Simulation summary

## Pt₄CuAl₃ in #47, 1.5 GPa
MACE-MPA-0 (machine-learned potential) results
cell volume per atom: 14 Å³/atom

## ordered PbS₀.₂₅Se₀.₅Te₀.₂₅ in #160, R3m-ordered, unlike-pair fraction 10%
SevenNet-l3i5 (machine-learned potential) results
cell volume per atom: 31 Å³/atom

## HAlSO₅ in #15
MACE-MPA-0 (machine-learned potential) results
cell volume per atom: 10 Å³/atom

## Cu2HgGeS2Te2 in Fmm2
GGA-PBEsol results
cell volume per atom: 24 Å³/atom

## Mo₃S₄Te₂ in #156, (0001) plane strained biaxially by -1%
rev-vdW-DF2 results
cell volume per atom: 20 Å³/atom

## ordered Zr₀.₅Ti₀.₅Se₃ in #2
r2SCAN+D3(BJ) results
cell volume per atom: 23 Å³/atom

## vanadium disulfide (VS₂) in #186
BEEF-vdW results
cell volume per atom: 19 Å³/atom

## SnZn₆S₇ in #160
GGA-PBEsol results
cell volume per atom: 21 Å³/atom